DFT results

formula  space group  theory  result
Ag2MgSiSe4  I-4  r2SCAN+rVV10  lattice thermal conductivity along a at 300 K by the Boltzmann equation in r2SCAN 0.46 W/(m K); lattice thermal conductivity along b at 300 K by the Boltzmann equation in r2SCAN 0.46 W/(m K); lattice thermal conductivity along c at 300 K by the Boltzmann equation in r2SCAN 0.42 W/(m K); free path beyond which half of the heat is carried at 300 K by the Boltzmann equation in r2SCAN 2.3 nm; mean lattice thermal conductivity with one isotope of each element at 300 K by the Boltzmann equation in r2SCAN 0.45 W/(m K); share of the heat-carrying phonons' scattering that is by four-phonon collisions at 300 K by the Boltzmann equation in r2SCAN 35.6 %
UCaBa2O6  P21/c  r²SCAN  lattice thermal conductivity along a at 300 K by the Boltzmann equation in r2SCAN 1.60 W/(m K); lattice thermal conductivity along b at 300 K by the Boltzmann equation in r2SCAN 1.53 W/(m K); lattice thermal conductivity along c at 300 K by the Boltzmann equation in r2SCAN 1.45 W/(m K); free path beyond which half of the heat is carried at 300 K by the Boltzmann equation in r2SCAN 10.3 nm; mean lattice thermal conductivity with one isotope of each element at 300 K by the Boltzmann equation in r2SCAN 1.51 W/(m K); share of the heat-carrying phonons' scattering that is by four-phonon collisions at 300 K by the Boltzmann equation in r2SCAN 23.4 %
SrGeTeO6  P312  r²SCAN  lattice thermal conductivity along a at 300 K by the Boltzmann equation in r2SCAN 12.31 W/(m K); lattice thermal conductivity along b at 300 K by the Boltzmann equation in r2SCAN 12.31 W/(m K); lattice thermal conductivity along c at 300 K by the Boltzmann equation in r2SCAN 5.71 W/(m K); free path beyond which half of the heat is carried at 300 K by the Boltzmann equation in r2SCAN 34.7 nm; mean lattice thermal conductivity with one isotope of each element at 300 K by the Boltzmann equation in r2SCAN 10.29 W/(m K); share of the heat-carrying phonons' scattering that is by four-phonon collisions at 300 K by the Boltzmann equation in r2SCAN 5.0 %
As2OS2  P-1  r2SCAN+rVV10  lattice thermal conductivity along a at 300 K by the Boltzmann equation in r2SCAN 1.60 W/(m K); lattice thermal conductivity along b at 300 K by the Boltzmann equation in r2SCAN 3.10 W/(m K); lattice thermal conductivity along c at 300 K by the Boltzmann equation in r2SCAN 1.49 W/(m K); free path beyond which half of the heat is carried at 300 K by the Boltzmann equation in r2SCAN 23.1 nm; mean lattice thermal conductivity with one isotope of each element at 300 K by the Boltzmann equation in r2SCAN 2.03 W/(m K); share of the heat-carrying phonons' scattering that is by four-phonon collisions at 300 K by the Boltzmann equation in r2SCAN 8.0 %
ordered Bi2Te2.5S0.5  Cm  r2SCAN+rVV10  lattice thermal conductivity along a at 300 K by the Boltzmann equation in r2SCAN 0.48 W/(m K); lattice thermal conductivity along b at 300 K by the Boltzmann equation in r2SCAN 1.41 W/(m K); lattice thermal conductivity along c at 300 K by the Boltzmann equation in r2SCAN 1.34 W/(m K); free path beyond which half of the heat is carried at 300 K by the Boltzmann equation in r2SCAN 28.5 nm; mean lattice thermal conductivity with one isotope of each element at 300 K by the Boltzmann equation in r2SCAN 1.07 W/(m K); share of the heat-carrying phonons' scattering that is by four-phonon collisions at 300 K by the Boltzmann equation in r2SCAN 9.3 %
Al2TeS2  I41md  r2SCAN+rVV10  lattice thermal conductivity along a at 300 K by the Boltzmann equation in r2SCAN 5.25 W/(m K); lattice thermal conductivity along b at 300 K by the Boltzmann equation in r2SCAN 5.25 W/(m K); lattice thermal conductivity along c at 300 K by the Boltzmann equation in r2SCAN 5.66 W/(m K); free path beyond which half of the heat is carried at 300 K by the Boltzmann equation in r2SCAN 153.5 nm; mean lattice thermal conductivity with one isotope of each element at 300 K by the Boltzmann equation in r2SCAN 5.48 W/(m K); share of the heat-carrying phonons' scattering that is by four-phonon collisions at 300 K by the Boltzmann equation in r2SCAN 7.1 %
Ca2Ge3O8  C2/m  r²SCAN  lattice thermal conductivity along a at 300 K by the Boltzmann equation in r2SCAN 7.33 W/(m K); lattice thermal conductivity along b at 300 K by the Boltzmann equation in r2SCAN 6.06 W/(m K); lattice thermal conductivity along c at 300 K by the Boltzmann equation in r2SCAN 9.94 W/(m K); free path beyond which half of the heat is carried at 300 K by the Boltzmann equation in r2SCAN 42.2 nm; mean lattice thermal conductivity with one isotope of each element at 300 K by the Boltzmann equation in r2SCAN 7.62 W/(m K); share of the heat-carrying phonons' scattering that is by four-phonon collisions at 300 K by the Boltzmann equation in r2SCAN 6.9 %
ZnCd2S3  Imm2  r²SCAN  lattice thermal conductivity along a at 300 K by the Boltzmann equation in r2SCAN 11.02 W/(m K); lattice thermal conductivity along b at 300 K by the Boltzmann equation in r2SCAN 9.36 W/(m K); lattice thermal conductivity along c at 300 K by the Boltzmann equation in r2SCAN 10.09 W/(m K); free path beyond which half of the heat is carried at 300 K by the Boltzmann equation in r2SCAN 158.2 nm; mean lattice thermal conductivity with one isotope of each element at 300 K by the Boltzmann equation in r2SCAN 10.61 W/(m K); share of the heat-carrying phonons' scattering that is by four-phonon collisions in r2SCAN at 300 K 24.1 %